First-principles data

Si(110) surface with its remaining dangling bonds terminated by H, reaction SiCl4(g) → SiCl3* + Cl* (dissociative adsorption) at two top atoms that face each other across a trough (bare Si and bare Si), 1.25 nm² cell / HSE06-D3(BJ)//r2SCAN+rVV10 (remark: r2SCAN+rVV10 missed its lab check on barriers) / activation barrier (from the adsorbed state) 0.59 eV / transition-state energy (relative to the separated reactants) 0.11 eV / reverse barrier 2.60 eV / overall barrier (largest rise from any state to a later one) 0.59 eV
β-Ga2O3(010), hydroxylated, terminal OH 5.8 nm⁻², bridging OH 5.8 nm⁻², reaction O-H* + Ti(OiPr)4 → O-Ti(OiPr)3* + iPrOH (first ligand exchange), 1.37 nm² cell / rev-vdW-DF2//r2SCAN+rVV10 (remark: r2SCAN+rVV10 missed its lab check on barriers; crowded by its periodic images) / activation barrier (from the adsorbed state) 0.12 eV / transition-state energy (relative to the separated reactants) -1.28 eV / reverse barrier (from the adsorbed products) 0.18 eV
monolayer h-BN, reaction ZnEt2 → ZnEt* + Et* (dissociative adsorption), 1.35 nm² cell / HSE06-D3(BJ)//r2SCAN+rVV10 (remark: r2SCAN+rVV10 missed its lab check on barriers) / activation barrier (from the adsorbed state) 1.47 eV / transition-state energy (relative to the separated reactants) 0.95 eV / reverse barrier 0.09 eV / overall barrier (largest rise from any state to a later one) 1.47 eV
β-Si3N4(0001) bearing 6.0 NH2 groups and 6.0 NH groups per nm², reaction N-H* + VCl4 → N-VCl3* + HCl (first ligand exchange), 1.50 nm² cell / HSE06-D3(BJ)//r2SCAN+rVV10 (remark: r2SCAN+rVV10 missed its lab check on barriers; a lower path may exist) / activation barrier (from the adsorbed state) 1.03 eV / transition-state energy (relative to the separated reactants) -0.13 eV / overall barrier (largest rise from any state to a later one, desorption included) 1.03 eV